Formula  Symmetry  Theory  Result
Sc4W2In3C3  C2/c  r2SCAN  electrons per atom (filled shells, Sc 3d) 1.9; band centre from the Fermi level (filled shells, Sc 3d) -2.36 eV; electrons per atom (filled shells, W 5d) 4.8; band centre from the Fermi level (filled shells, W 5d) -3.10 eV; electrons per atom (filled shells, In 5s) 1.2; band centre from the Fermi level (filled shells, In 5s) -5.49 eV
RbK3Np2Se6  C2/m  r2SCAN+rVV10  electrons per atom (filled shells, Rb 4p) 6.0; band centre from the valence band top (filled shells, Rb 4p) -9.89 eV; electrons per atom (filled shells, K 3p) 6.0; band centre from the valence band top (filled shells, K 3p) -13.43 eV; electrons per atom (filled shells, Np 6d) 2.3; electrons per atom (filled shells, Np 5f) 3.9